First-principles data

Task: estimate the RPBE-D3//r2SCAN+rVV10 result for H2S on bare C-type (bixbyite) Y2O3(111) (coverage 0.52 per nm², intact) (remark: not checked against measurements; at best metastable, as a reacted form is lower in r2SCAN+rVV10).
Answer: E_slab+ads − E_slab − E_ads,free -0.39 eV

Q: What does DFT (r2SCAN) give for orthorhombic YPdSi [Pmmn] (axes a < c < b)?
A: The a is 4.319 Å, the unit-cell edge length b is 13.997 Å and the unit-cell parameter c is 7.439 Å.

Task: estimate the r2SCAN+rVV10 result for the reaction O-H* + Hf(MeCp)2Me(OMe) → O-Hf(MeCp)2(OMe)* + CH4 (Hf(MeCp)2Me(OMe) = methoxo(methyl)bis(methylcyclopentadienyl)hafnium) on β-Si3N4(0001) surface with OH and NH densities of 6.0 and 6.0 nm⁻², respectively (1.50 nm² cell) (remark: the slab has a lower form).
Answer: H–C separation at the saddle point for the bond that forms 1.34 Å, Hf–O separation at the saddle point for the bond that forms 3.33 Å, O–H separation at the saddle point for the bond that breaks 1.29 Å, Hf–C separation at the saddle point for the bond that breaks 2.41 Å, lower limit of the transition-state imaginary frequency 1049 cm⁻¹ and ZPE correction to the transition-state energy, relative to the separated reactants -0.08 eV

Task: estimate the r2SCAN+rVV10 result for polar orthorhombic (Pca21) Hf0.5Zr0.5O2 with Mg on 3.12% of the cation sites and compensating vacancies on 1.56% of the O sites ((111) film at 0% biaxial strain, one quasi-random Zr16Hf15MgO63 cell).
Answer: average Bader charge of Mg 1.77 e, average Bader charge of Hf 2.73 e, average Bader charge of Zr 2.69 e and average Bader charge of O -1.36 e